{"compound": "Ir(111) with a quarter monolayer of O adsorbed at fcc hollows in a (2×2) pattern", "system": "surface Ir atom (bonded to 9 Ir, and to N of the adsorbate; 1.3 Å below the adsorbate-free surface's top heavy atom) beside intact adsorbed pyrrole, surface coverage 0.98 nm⁻²", "method": "r2SCAN+rVV10", "remark": "a bond of the surface opens", "min. Ir-Ir bond distance [Å]": 2.64, "largest bonded Ir–Ir distance [Å]": 2.83, "surface–adsorbate Ir–N bond length [Å]": 2.10}